Compound	System	Method	Remark	Thermochemical threshold E_th(0 K) [eV]
the gas-phase dissociative ionization e⁻ + SbCl2(SMe) → SbCl2⁺ + SMe + 2 e⁻	-	r²SCAN-D4//ωB97X-D3(BJ)	not checked against measurements	10.79
dissociative electron attachment to gas-phase SiHFClI yielding SiHClI⁻ + F	-	ωB97M-V//ωB97X-D3(BJ)	not checked against measurements	3.82
gas-phase dissociative ionization e⁻ + PH(NMe2) → PH + NMe2⁺ + 2 e⁻	-	B2GP-PLYP-D3(BJ)//ωB97X-D3(BJ)	not checked against measurements; a ground state's spin is unsure; the ion is taken intact, though it has a lower isomer	11.72
gas-phase dissociative electron attachment e⁻ + Sb(SiMe3)2 → Sb(SiMe3) + SiMe3⁻	-	r²SCAN-D4//ωB97X-D3(BJ)	not checked against measurements	1.70
H⁺ fragment ion production via e⁻ + CH2ClBr → CHClBr + H⁺ + 2e⁻ in the gas phase	-	PBE0-D3(BJ)//ωB97X-D3(BJ)	-	17.55
gas-phase dissociative ionization e⁻ + Se(OMe) → Se⁺ + OCH3 + 2 e⁻	-	B2GP-PLYP-D3(BJ)//ωB97X-D3(BJ)	not checked against measurements	11.99
gas-phase ion-pair formation e⁻ + SiI(OMe) → SiI⁺ + OCH3⁻ + e⁻	-	PBE0-D3(BJ)//ωB97X-D3(BJ)	not checked against measurements	10.38
gas-phase dissociative ionization e⁻ + GaMe3(PMe3) → GaMe3 + PMe3⁺ + 2 e⁻	-	B2GP-PLYP-D3(BJ)//ωB97X-D3(BJ)	not checked against measurements	8.52
the gas-phase ion-pair formation e⁻ + IrOCl3 → IrOCl2⁺ + Cl⁻ + e⁻	-	B2GP-PLYP-D3(BJ)//ωB97X-D3(BJ)	not checked against measurements	8.09
gas-phase dissociative ionization e⁻ + Si(vinyl) → Si + C2H3⁺ + 2 e⁻	-	ωB97M-V//ωB97X-D3(BJ)	not checked against measurements	11.97
gas-phase dissociative ionization e⁻ + BMe(OMe)2 → B(OMe)2 + CH3⁺ + 2 e⁻	-	r²SCAN-D4//ωB97X-D3(BJ)	not checked against measurements	14.32
gas-phase dissociative electron attachment e⁻ + SiI(OMe) → SiI⁻ + OCH3	-	r²SCAN-D4//ωB97X-D3(BJ)	not checked against measurements	2.78
electron-induced dipolar dissociation of gaseous InCl2(NH2) into InCl2⁺ and NH2⁻	-	B2GP-PLYP-D3(BJ)//ωB97X-D3(BJ)	not checked against measurements	10.36
the gas-phase ion-pair formation e⁻ + Ta(NtBu)Br2 → TaBr2⁻ + NtBu⁺ (rearranged) + e⁻	-	PBE0-D3(BJ)//ωB97X-D3(BJ)	not checked against measurements; a ground state's spin is unsure	10.47
gas-phase ion-pair formation e⁻ + Sb(OMe)2 → Sb(OMe)⁻ + OCH3⁺ (rearranged) + e⁻	-	B2GP-PLYP-D3(BJ)//ωB97X-D3(BJ)	not checked against measurements	8.97
gas-phase dissociative ionization e⁻ + SiMe3(NCO) → SiMe2(NCO)⁺ + CH3 + 2 e⁻	-	B2GP-PLYP-D3(BJ)//ωB97X-D3(BJ)	not checked against measurements	10.37
gas-phase dissociative electron attachment e⁻ + Zn(allyl)Cl → Zn(allyl)⁻ + Cl	-	PBE0-D3(BJ)//ωB97X-D3(BJ)	not checked against measurements	3.33
non-resonant production of the Be⁺/O⁻ ion pair by electron impact on gaseous BeO	-	r²SCAN-D4//ωB97X-D3(BJ)	not checked against measurements	12.02
gas-phase electron–PtH2 collision process yielding the PtH⁺ fragment ion, a neutral H atom and 2 free electrons	-	ωB97M-V//ωB97X-D3(BJ)	not checked against measurements; spin-contaminated	12.18
gas-phase ion-pair formation e⁻ + TiCl4(NCMe) → TiCl3(NCMe)⁺ + Cl⁻ + e⁻	NCMe: acetonitrile	ωB97M-V//ωB97X-D3(BJ)	not checked against measurements	6.59
the gas-phase dissociative ionization e⁻ + GeMe3(OSiH3) → GeMe2(OSiH3) + CH3⁺ + 2 e⁻	-	PBE0-D3(BJ)//ωB97X-D3(BJ)	not checked against measurements	13.34
the gas-phase dissociative ionization e⁻ + In(C5Me5)Me → In(C5Me5) + CH3⁺ + 2 e⁻	-	r²SCAN-D4//ωB97X-D3(BJ)	not checked against measurements	10.44
RuF2(OH) + F⁻ channel of DEA to gaseous RuF3(OH)	-	ωB97M-V//ωB97X-D3(BJ)	not checked against measurements; a ground state's spin is unsure	-0.03
electron-induced dipolar dissociation of gaseous NbO(NH2) into NbO⁺ and NH2⁻	-	r²SCAN-D4//ωB97X-D3(BJ)	not checked against measurements	10.49
electron-impact fragmentation of GeCl3I gas into the cation GeCl3⁺ and the atomic anion I⁻	-	r²SCAN-D4//ωB97X-D3(BJ)	not checked against measurements	8.02
the gas-phase dissociative electron attachment e⁻ + OsO3F → OsO3 + F⁻	-	PBE0-D3(BJ)//ωB97X-D3(BJ)	not checked against measurements	-0.45
dissociative electron attachment to gas-phase PO2H yielding P(O)H⁻ + O	-	ωB97M-V//ωB97X-D3(BJ)	not checked against measurements	4.73
gas-phase dissociative electron attachment e⁻ + GaMe2(OAc) → GaMe(OAc) + CH3⁻	-	B2GP-PLYP-D3(BJ)//ωB97X-D3(BJ)	not checked against measurements	3.34
F⁺ fragment ion production via e⁻ + SiF3(OSiH3) → SiF2(OSiH3) + F⁺ + 2e⁻ in the gas phase	-	r²SCAN-D4//ωB97X-D3(BJ)	not checked against measurements	24.40
dissociative electron attachment to gas-phase CF3CH=CHF giving F⁻ + CF3CHCH	parent molecule: (E)-1,3,3,3-tetrafluoropropene	r²SCAN-D4//ωB97X-D3(BJ)	not checked against measurements	1.92
gas-phase dissociative electron attachment e⁻ + Ir(allyl)(CO)3 → Ir(CO)3 + allyl⁻	-	B2GP-PLYP-D3(BJ)//ωB97X-D3(BJ)	not checked against measurements	2.59
gas-phase dissociative ionization e⁻ + Zr(CH2SiMe3)Cl3 → Zr(CH2SiMe3)Cl2 + Cl⁺ + 2 e⁻	-	r²SCAN-D4//ωB97X-D3(BJ)	not checked against measurements	18.18